Q: What does harmonic transition-state theory on RPBE//rev-vdW-DF2 give for the reaction AlH(CH3)2Cl* → AlH(CH3)2* + Cl* on Al-terminated Ni2Al3(10-11) (remark: an earlier saddle may be higher)?
A: The log10 of the forward rate coefficient in s⁻¹ at 200 °C is 10.4, the log10 of the forward rate coefficient in s⁻¹ at 300 °C is 10.7, the log10 of the forward rate coefficient in s⁻¹ at 400 °C is 11.0 and the log10 of the reverse rate coefficient in s⁻¹ per surface site at 300 °C, for unit coverages of the reacting species is 8.3.

Task: estimate the harmonic transition-state theory on RPBE//rev-vdW-DF2 result for the cleavage of AlH(CH3)2Cl* into AlH(CH3)2* and Cl* on Al/Cu-terminated η2-CuAl(001) (setting with b shortest and a longest).
Answer: log10 of the forward rate coefficient in s⁻¹ at 200 °C 5.8, log10 of the forward rate coefficient in s⁻¹ at 300 °C 6.7, log10 of the forward rate coefficient in s⁻¹ at 400 °C 7.4 and log10 of the reverse rate coefficient in s⁻¹ per surface site at 300 °C, for unit coverages of the reacting species 8.0

Task: estimate the harmonic transition-state theory on rev-vdW-DF2 result for the Pt(acac)* + O* ⟶ Pt(CH3C(O)CHC(CH2)O)* + OH* step on Pt(111) (acac: acetylacetonate) (remark: this method missed its lab check on barriers; the barrier may be too low, as DFT didn't follow the whole path).
Answer: log10 k_fwd (s⁻¹ per site, unit coverages) at 200 °C 1.2, log10 k_fwd (s⁻¹ per site, unit coverages) at 300 °C 2.9, log10 k_fwd (s⁻¹ per site, unit coverages) at 400 °C 4.1 and log10 of the reverse rate coefficient in s⁻¹ per surface site at 300 °C, for unit coverages of the reacting species 2.5

Task: estimate the harmonic transition-state theory on RPBE//rev-vdW-DF2 result for the reaction CH3CH2I* → C2H5* + I* on Ru(0001) precovered with 2.9 tmm per nm² (1.02 nm² cell, tmm: trimethylenemethane) (remark: the reactant is unbound in this method, so this means little).
Answer: log10 of the forward rate coefficient in s⁻¹ at 200 °C -13.4, log10 of the forward rate coefficient in s⁻¹ at 300 °C -9.0 and log10 of the forward rate coefficient in s⁻¹ at 400 °C -5.9

Task: estimate the harmonic transition-state theory on optB88-vdW//rev-vdW-DF2 result for the reaction Mo(PhEt)2* → Mo(cyclo[C(CHCH3)CHCHCHCHCH])(PhEt)* + H* on Mo(321) precovered with 7.8 H per nm² (1.67 nm² cell, PhEt: ethylbenzene) (remark: the same calculation in rev-vdW-DF2 missed its lab check on clean surfaces' barriers; an adsorbate's ring lies on the surface, and has nearly left its metal; may be too fast, as any rise to the separated fragments isn't counted).
Answer: log10 of the forward rate coefficient in s⁻¹ at 200 °C 6.9, log10 of the forward rate coefficient in s⁻¹ at 300 °C 7.9 and log10 of the forward rate coefficient in s⁻¹ at 400 °C 8.6

Task: estimate the harmonic transition-state theory on r2SCAN+rVV10//rev-vdW-DF2 result for CHCCHCO(ads) → CHCCH(ads) + CO(ads) on Rh(100) (remark: the same calculation in rev-vdW-DF2 missed its lab check on barriers).
Answer: log10 of the forward rate coefficient in s⁻¹ at 200 °C 6.6, log10 of the forward rate coefficient in s⁻¹ at 300 °C 7.7, log10 of the forward rate coefficient in s⁻¹ at 400 °C 8.5, log10 of the reverse rate coefficient in s⁻¹ per surface site at 300 °C, for unit coverages of the reacting species 0.5 and log10 of the fraction of gas-phase collisions with the surface that lead to reaction at 300 °C 0.0

Task: estimate the harmonic transition-state theory on optB88-vdW//rev-vdW-DF2 result for the reaction cyclo[CH2CH2CH2CH2CH]* → cyclo[CH2CH2CH2CHCH]* + H* on Si/Ti-terminated C54-TiSi2(131) (axes a < b < c) (remark: the same calculation in rev-vdW-DF2 missed its lab check on barriers).
Answer: log10 of the forward rate coefficient in s⁻¹ at 200 °C 8.2, log10 of the forward rate coefficient in s⁻¹ at 300 °C 9.3, log10 of the forward rate coefficient in s⁻¹ at 400 °C 10.1 and log10 of the reverse rate coefficient in s⁻¹ per surface site at 300 °C, for unit coverages of the reacting species 10.4

Task: estimate the harmonic transition-state theory on rev-vdW-DF2 result for the reaction Ir(EtCp)(cod)* → Ir(cyclo[C(CHCH3)CHCHCHCH])(cod)* + H* on Ir(111) precovered with 3.7 CO per nm² (1.61 nm² cell, cod: 1,5-cyclooctadiene) (remark: this method missed its lab check on clean surfaces' barriers; may be too fast, as any rise to the separated fragments isn't counted).
Answer: log10 of the forward rate coefficient in s⁻¹ at 200 °C 7.3, log10 of the forward rate coefficient in s⁻¹ at 300 °C 8.3 and log10 of the forward rate coefficient in s⁻¹ at 400 °C 9.0